Calculated properties

| Formula | Space group | Case | Method | Remark | Result |
|---|---|---|---|---|---|
| BaAsTe₂F | C2/m | - | DFT (LDA) | doubtful: the gap is so narrow that the bands may be crossed or inverted | theoretical band gap 0.12 eV |
| BaSc2FeO6 | R-3 | - | PET-OMat-S (machine-learned potential) | without LO-TO splitting | highest Γ-point phonon frequency 586 cm-1 |
| Pb₂SiC | R3m | - | HISS | - | theoretical band gap 0.00 eV |
| La₂FeRhGe₄ | Amm2 | -0.75% isotropic strain within the (010) plane | DFT-r2SCAN | - | energy relative to the unstrained structure 1.345 meV per atom; average in-plane normal stress (+ tensile, − compressive) -1.389 GPa |
| Ga7N2P5 | I-4m2 | - | DFT (LDA) | - | theoretical minimum direct band gap 0.399 eV |
| K₂FeFCl₄ | P4/mmm | - | SevenNet-0 (machine-learned potential) | not the ground state; without LO-TO splitting | highest Γ-point phonon frequency 347 cm-1 |
| BaPbHfNbO₆ | P4/nmm | - | v2-sregTM | - | DOS within ~0.4 eV of E_F 0.332 states/eV per atom |
| Ti₈NiZn₃ | P4/mmm | - | DFT-PBEsol | - | C33 144.2 GPa; C44 100.4 GPa; Poisson's ratio (Voigt–Reuss–Hill average) 0.327; aggregate compressional wave velocity V_P 5.852 km/s; transverse sound velocity v_t of the polycrystalline aggregate 2.970 km/s; Θ_D (elastic) 399.3 K |
| La₂S₂HF | P6̄m2 | in the La₂Se₂HF lattice | DFT-HSE06 | - | B_0 63 GPa |
| InBiS₂ | R3̄m | - | OFR2 | - | theoretical band gap 0.00 eV |
| MnCo₄Ge₆ | I4̄2m | - | SevenNet-l3i5 (machine-learned potential) | - | volume 14.7 Å³ per atom |
| Ir₃RuO₈ | Immm | ε_[100] = +1%, uniaxial | DFT-r2SCAN | - | first-shell Ru bond distance (max.) 1.993 Å; strain averaged over the two transverse directions -0.329 % |